Task: estimate the r2SCAN meta-GGA result for LiLuSSe (space group #12).
Answer: formation energy -1.98 eV/atom

Q: What does HSE06 hybrid DFT give for IrTiGe (space group #62)?
A: The formation energy is -0.85 eV/atom.

Q: What does r2SCAN meta-GGA give for MgBeSnPbP4 (space group Aem2)?
A: The formation energy is -0.20 eV/atom.

Task: estimate the rMS-RPBEl result for BiIn$_{2}$Au$_{2}$ (space group #164).
Answer: formation energy -0.15 eV/atom

Q: What does PET-OMat-S (machine-learned potential) give for PdCo$_{5}$Fe (space group #160)?
A: The formation energy is 0.07 eV/atom.

Q: What does GGA-PBEsol give for Au$_{4}$Co$_{4}$W (space group #8)?
A: The formation energy is 0.23 eV/atom.

Task: estimate the MS1 result for Ni$_{5}$CrTi$_{6}$ (space group #65) (remark: doubtful: it includes the strain energy of another functional's geometry).
Answer: formation energy -0.32 eV/atom

Q: What does MS-PBEl give for WMoBa$_{2}$O$_{6}$ (space group #225)?
A: The formation energy is -2.32 eV/atom.

Task: estimate the r2SCAN meta-GGA result for C$_{3}$O$_{2}$ (carbon suboxide) (space group #64) (remark: doubtful: it includes the strain energy of another functional's geometry).
Answer: formation energy -0.31 eV/atom

Task: estimate the DFT-LDA result for Cs$_{2}$GeCl$_{5}$Br (space group #107) (remark: doubtful: it includes the strain energy of another functional's geometry).
Answer: formation energy -1.82 eV/atom

Q: What does DFT-LDA give for Zr5TeS3 (space group Cm) (remark: doubtful: it includes the strain energy of another functional's geometry)?
A: The formation energy is -1.38 eV/atom.

Q: What does r2SCAN meta-GGA give for MgScAu4Zn2 (space group R3m) (R3m order with 75% unlike pairs)?
A: The formation energy is -0.52 eV/atom.